Simulation summary

Formula; Space group; Method; Remark; Pugh's ductility index (B/G); vl [km/s]; Transverse speed of sound [km/s]; Debye-averaged speed of sound [km/s]; θ_Debye [K]; Minimum lattice thermal conductivity κ_min [W/(m K)]
CaTeO4; I4_1/a; DFT-r2SCAN; -; 2.10; 5.39; 2.91; 3.25; 409; 1.1
Pt7ScBa2As3; I-4m2; DFT-r2SCAN; metallic, and in good metals electrons carry most of the heat; 3.09; 3.78; 1.80; 2.02; 222; 0.56
Zn3AuIr2Zr3; P-62m; DFT-r2SCAN; metallic, and in good metals electrons carry most of the heat; 2.63; 4.58; 2.30; 2.58; 297; 0.76
PtLaO3; C2/m; DFT-r2SCAN; -; 3.73; 4.89; 2.17; 2.45; 306; 0.90
Ca3Si; Pnma; DFT-r2SCAN; metallic, and in good metals electrons carry most of the heat; 1.52; 5.10; 3.02; 3.34; 314; 0.62
Ce3(BO3)2Cl3; P63/m; r²SCAN+U; -; 2.54; 4.52; 2.30; 2.57; 308; 0.82
AlGa2AuCa; Imm2; DFT-r2SCAN; metallic, and in good metals electrons carry most of the heat; 2.07; 4.35; 2.36; 2.63; 290; 0.69
Sc4SiAsSe2; P2/m; DFT-r2SCAN; metallic, and in good metals electrons carry most of the heat; 1.48; 6.02; 3.59; 3.97; 432; 0.98
Al7Pd16Y6; Fm-3m; DFT-r2SCAN; metallic, and in good metals electrons carry most of the heat; 2.48; 4.85; 2.48; 2.78; 320; 0.82
Co2LaSbN; Cmcm; DFT-r2SCAN; metallic, and in good metals electrons carry most of the heat; 1.92; 4.99; 2.76; 3.08; 362; 0.91
Mg4Zr5; I4/mmm; DFT-r2SCAN; metallic, and in good metals electrons carry most of the heat; 1.86; 4.99; 2.79; 3.11; 327; 0.74
Mo6CsTe7; R-3; r²SCAN+rVV10; metallic, and in good metals electrons carry most of the heat; 2.75; 2.76; 1.37; 1.53; 151; 0.33